First-principles data

We ran WC on Ce replacing Nb (Ce<sub>Nb</sub>) in trigonal niobium(II) sulfide [P3m1] (substituted fraction x = 1/18) and found that its DOS within ~0.4 eV of E<sub>F</sub> is 0.730 states/eV per atom.
When Fe substituting for Mn in Ba2CaMnO6 [Fm-3m] (1 in 4) is calculated with hybrid DFT (HSE06), the total magnetization of the cell is 5.01 Bohr magnetons and the maximum site-projected spin moment is 2.820 Bohr magnetons.
When the (11-20) surface of trigonal CsCdTlCl<sub>6</sub> [P312] (13.6 Å thin film) is calculated with HISS (remark: doubtful: it includes the strain energy of another functional's geometry), the E<sub>surf</sub> is 0.12 J/m^2.
We ran hybrid DFT (HSE06) on the (110) surface of tetragonal WMo<sub>2</sub>Cr [P4mm] (6.5 Å thin film) and found that its computed band-gap energy is 0.00 eV.
When the (100) surface of monoclinic Fe<sub>4</sub>Pt<sub>2</sub>Pd<sub>2</sub>Ni [C2/m] (10.7 Å thin film) is calculated with DFT (PBEsol), the magnetic moment is 1.53 μ_B/atom.
We ran GAM on Rh substituting for Co (site 2 of 4) in ScHf2NbCo8 [R3m] (1 in 24) and found that its DOS within ~0.4 eV of E<sub>F</sub> is 1.363 states/eV per atom.
We ran rev-vdW-DF2 on a two-dimensional structure of monoclinic FeTaTe<sub>3</sub> [P2<sub>1</sub>/m] (1 layer thick) and found that its average nearest-neighbor distance ⟨d<sub>NN</sub>⟩ is 2.669 angstrom, its thickness between the outermost atoms is 4.633 angstrom, its a is 3.430 angstrom and its lattice parameter b is 10.28 angstrom.
When HfNbCoSi2 [C2/m] is calculated with r2SCAN+rVV10, the DOS within ~0.4 eV of E<sub>F</sub> is 0.540 states/eV per atom.
We ran PBEsol+DMFT on a (001)-oriented film of calcium ruthenium trioxide (~8 Å thick, outermost O replaced by S) and found that its computed band-gap energy is 0.00 eV.
When Y2ZrP3 [I4/mmm] is calculated with DFT (PBEsol) (remark: without LO-TO splitting), the highest phonon wavenumber at q = 0 (without LO–TO splitting) is 335 cm^-1.
We ran HSEsol on the (110) surface of cubic MgAgBi [F-43m] (21.1 Å thin film) and found that its work function φ is 4.20 eV.
When Sc3HfC2Sb2 [P3m1] is calculated with DFT-LDA, the DOS within ~0.4 eV of E<sub>F</sub> is 0.449 states/eV per atom.